Calculated properties

chalcopyrite zinc silicon arsenide (space group No. 122) / r²SCAN's bands fitted to HSE06's (with spin-orbit coupling) / SOC-included HSE06 gap of the input bands: 1.63 eV
Y₃BC₃ (space group No. 123) / r²SCAN / calculated band gap: 0.00 eV
MoV₆ (space group No. 148), (31̄2̄1) facet / r²SCAN / surface energy per unit area: 2.92 J m-2
VMg₄O₅ (space group No. 12), temperature: 300 / r²SCAN+U / relative weight of four-phonon processes in the scattering of heat-conducting phonons at room temperature (r2SCAN+U Boltzmann transport): 6.4 % / MFP above which phonons contribute half of κL at room temperature from the Boltzmann transport equation with r²SCAN+U: 47.2 nm